DFT results

We ran DFT (LDA) on NaLiCa2In2F12 (P3) (remark: doubtful: it includes the strain energy of another functional's geometry) and found that its energy of mixing ΔE$_{mix}$ (reference states: NaCaInF$_6$ and LiCaInF$_6$, both in space group P3) is 2.946 meV/atom.